First-principles data

We ran HSE06 on r²SCAN geometries on an In atom (neighbours O at 2.05, 2.06, 2.10, 2.21 and 2.22 Å; nearest metal Ga at 3.30 Å; 6.01 Å from the defect) at an O vacancy holding one H (charge 0; as H on metal; the missing O was bonded to 2 In and 1 Ga; nearest metals In at 2.0 Å, In at 2.1 Å, Ga at 2.2 Å, Ga at 3.4 Å and In at 3.5 Å) in non-crystalline InGaZnO$_4$ formed by cooling at 270 kelvin per picosecond (remark: not checked against measurements; a learned potential made the glass; the structure isn't a minimum in HSE06; this method's Ga and In couplings were 30 to 70% too small in two measured radicals; the isotropic part lacks core polarization; this form is never the stable one in HSE06) and found that its isotropic hyperfine constant A$_{iso}$ of ¹¹⁵In is 21.6 MHz, its principal value of A(¹¹⁵In) with the smallest magnitude is 18.6 MHz, its principal ¹¹⁵In hyperfine coupling constant of intermediate magnitude is 19.3 MHz and its principal value of A(¹¹⁵In) with the largest magnitude is 27.0 MHz.